DFT results

With r²SCAN+D3(BJ), we obtain for W3ZrS4Te4 (P3m1) a mass density of 7.981 g cm⁻³, an average nearest-neighbour interatomic distance of 2.562 angstrom, a cell parameter a of 3.406 angstrom, a unit-cell parameter c of 26.54 angstrom and an average of the 6 shortest interatomic distances from the Zr site of 2.716 angstrom.

Calculations on CdZnSe2 (R3m) with DFT (PBE) yield a mass density of 5.222 g cm⁻³, an average nearest-neighbour interatomic distance of 2.536 angstrom, a cell parameter a of 4.215 angstrom, a unit-cell parameter c of 20.82 angstrom and an average of the 4 shortest interatomic distances from the Se site of 2.591 angstrom.

Calculations on Pb2OF5 (C2/m) with DFT (PBEsol) yield a mass density of 7.019 g cm⁻³, an average nearest-neighbour interatomic distance of 2.102 angstrom, a cell parameter a of 9.465 angstrom, a lattice constant b of 6.926 angstrom, a unit-cell parameter c of 8.475 angstrom and an angle β between the conventional lattice vectors a and c of 116.5 °.

With DFT (PBEsol), we obtain for Cu3Br2I (I4/mmm) a mass density of 6.743 g cm⁻³, an average nearest-neighbour interatomic distance of 2.600 angstrom, a cell parameter a of 3.829 angstrom, a unit-cell parameter c of 16.04 angstrom and an average of the 6 shortest interatomic distances from the Cu site of 2.696 angstrom.

With r2SCAN meta-GGA, we obtain for SiGe5N8 (R-3m) a mass density of 6.194 g cm⁻³, an average nearest-neighbour interatomic distance of 1.905 angstrom, a cell parameter a of 5.760 angstrom, a unit-cell parameter c of 14.09 angstrom and an average of the 6 shortest interatomic distances from the Si site of 1.918 angstrom.

Calculations on NbWMoC3 (P-6m2) (ordered, space group P-6m2, 14% unlike pairs) with DFT (PBE) yield a mass density of 10.45 g cm⁻³, an average nearest-neighbour interatomic distance of 2.207 angstrom, a cell parameter a of 2.960 angstrom and a unit-cell parameter c of 17.13 angstrom.

Calculations on ScIrAs (P-62m) with DFT (PBEsol) yield a mass density of 10.72 g cm⁻³, an average nearest-neighbour interatomic distance of 2.579 angstrom, a cell parameter a of 6.476 angstrom, a unit-cell parameter c of 3.994 angstrom and an average of the 9 shortest interatomic distances from the As site of 2.661 angstrom.

With DFT (PBEsol), we obtain for Ga3Sc2Sb5 (Imm2) a mass density of 4.828 g cm⁻³, an average nearest-neighbour interatomic distance of 2.692 angstrom, a cell parameter a of 4.372 angstrom, a lattice constant b of 22.15 angstrom, a unit-cell parameter c of 6.448 angstrom and an average of the 4 shortest interatomic distances from the Sc site of 2.830 angstrom.